HfSHBr, substitutional Nb impurity at the Hf site in a sheet, on 1 of 9 sublattice sites; HSE (remark: doubtful); VBM depth below vacuum: 6.00 eV
BaGa4O7 [C2/c], substitutional N impurity at the O site (site 3 of 4), on 1 of 14 sublattice sites; r²SCAN+D4 (remark: doubtful: it includes the strain energy of another functional's geometry); energy of substitution: 4.84 eV
RuB [P-6m2], substitutional Sb impurity at the Ru site, on 1 of 18 sublattice sites; PET-OMAD-S (machine-learned potential); energy of substitution: 4.54 eV
VCrGe2O8 [Imm2]; DFT-LDA; magnetic moment: 0.25 μ_B/atom
SrSnSeTe [Pmm2], neutral Sn antisite on the Te site, 32 atoms per supercell, pure elements as reference; SevenNet-0 (machine-learned potential); formation enthalpy: 2.09 eV
Al6PAs3Sb2 [P3m1], neutral Al vacancy (site 5 of 6), 48 atoms per supercell, pure elements as reference; r²SCAN+D4 (remark: doubtful); formation enthalpy: 3.49 eV
VPtS4 [C2/m]; r²SCAN+D3(BJ); unit-cell edge length a: 12.35 Å; unit-cell edge length b: 3.414 Å; unit-cell parameter c: 11.92 Å; ρ_calc: 5.692 g/cm^3; ⟨d_NN⟩: 2.342 Å; lattice parameter β (conventional cell): 119.6 deg
Ba2CaF6 [Immm], (010) surface, 8.9 Å film; HISS; E_vac − E_CBM: 3.40 eV
MgTiFe4 [F-43m]; r²SCAN (remark: doubtful); density of states N(E) averaged over approximately E_F ± 0.4 eV: 0.793 states/eV per atom; degree of spin polarisation around E_F: -48.76 %; largest atomic spin magnetic moment: 2.521 μB
Mg3Zn3S4Se2 [P3m1], P substituting for S (site 3 of 4), 6.25% P; HSE12; computed gap between the highest occupied and lowest unoccupied levels: 0.000 eV
YAu6Al [C2/m], (010) slab, 4.3 Å thick film; r²SCAN; WF: 4.63 eV
Sc3CoIn [P6_3/mmc], substitutional Ni impurity at the Co site, on 1 of 6 sublattice sites; DFT-LDA (remark: doubtful: it includes the strain energy of another functional's geometry); energy of substitution: -0.04 eV
Ta5Nb3C8 [R-3m], N substituting for C (site 1 of 4), 12.5% N; r²SCAN; unit-cell edge length a: 3.155 Å; unit-cell parameter c: 61.91 Å; average distance from the impurity site to the 6 nearest atoms: 2.271 Å; ΔV/V (per-atom volumes): -0.388 %
Hf3Si2 [P4/mbm], substitutional Cu impurity at the Hf site (6-fold site), on 1 of 18 sublattice sites; r²SCAN+rVV10 (remark: doubtful: it includes the strain energy of another functional's geometry); energy of substitution: 3.17 eV
Ra2AsI [R-3m], neutral I self-interstitial, 28-atom simulation cell; PBEsol+SOC; computed widest gap in the density of states around E_F: 1.019 eV; computed gap between the highest occupied and lowest unoccupied levels: 0.138 eV
ordered GeSe0.25Te0.75 [Cm], neutral Se antisite on the Te site (site 1 of 2), 24 atoms per supercell, pure elements as reference; GGA-PBEsol; formation enthalpy: -0.17 eV
Nb3VN4 [P3m1], neutral N vacancy (site 3 of 4), 32 atoms per supercell, pure elements as reference; r²SCAN; formation enthalpy: 2.63 eV
Hf3Ti3C2N4 [P3m1], substitutional Mo impurity at the Hf site (site 2 of 3), on 1 of 12 sublattice sites; HSE; density of states N(E) averaged over approximately E_F ± 0.4 eV: 0.238 states/eV per atom
ZrRh6Ge4 [P-6m2], neutral Zr-on-Ge antisite (9-fold site), 33-atom cell, from the pure elements; vdW-DF2 (remark: doubtful: it includes the strain energy of another functional's geometry); formation enthalpy: 0.85 eV
CuTi2O5 [C2/c], neutral O vacancy (2-fold site), 32 atoms per supercell, pure elements as reference; GGA-PBEsol; formation enthalpy: 3.33 eV
Ti3Rh4Au [R-3m]; HISS; computed band gap: 0.00 eV
HfSeTe [P1], neutral Se vacancy (site 1 of 5), 30-atom simulation cell; r²SCAN+D3(BJ); average nearest-neighbor outward relaxation at the defect site: 0.380 Å; largest host-atom relaxation distance: 0.415 Å
CdAt2 [R-3m], neutral Cd self-interstitial, 24-atom simulation cell; r²SCAN+D3(BJ); largest host-atom relaxation distance: 0.301 Å
BaAu3Si [R3m]; r²SCAN; density of states N(E) averaged over approximately E_F ± 0.2 eV: 0.296 states/eV per atom
CsCl-type IrAl, substitutional Pb impurity at the Al site, doped with 12.5% lead; r²SCAN; unit-cell edge length a: 3.048 Å; average distance from the impurity site to the 8 nearest atoms: 2.711 Å; ΔV/V (per-atom volumes): 5.685 %
Cd3Hg2S2Te3 [R3m], (11-20) slab, 4.4 Å thick film; r²SCAN; E_vac − E_CBM: 3.64 eV
SrCu3O4 [Pm-3n], substitutional Sb impurity at the Cu site, on 1 of 12 sublattice sites; vdW-DF-cx (remark: doubtful: it includes the strain energy of another functional's geometry); energy of substitution: -0.55 eV
chalcopyrite MgSiAs2 [I-42d], Mn substituting for Si, 1 in 8; PBEsol+SOC; total magnetic moment per cell: 3.005 μB; largest atomic spin magnetic moment: 3.180 μB; highest atom-resolved orbital moment m_L in absolute value: 0.031 μB
C14 Laves phase ScTc2, substitutional Mg impurity at the Sc site, on 1 of 12 sublattice sites; r²SCAN+SOC; energy of substitution: 1.12 eV
La2AuP2O [C2/m], (110) slab, 8.0 Å thick film; GGA-PBEsol; computed minimum direct band gap: 0.504 eV
Ru2Rh [P-3m1], neutral Ru antisite on the Rh site, Rh-rich environment, 54 atoms per supercell; HSE (remark: doubtful: it includes the strain energy of another functional's geometry); formation enthalpy: -0.10 eV
InGa2AsSb2 [Imm2], Si substituting for As, 20% Si; r²SCAN; computed widest gap in the density of states around E_F: 0.373 eV; computed gap between the highest occupied and lowest unoccupied levels: 0.000 eV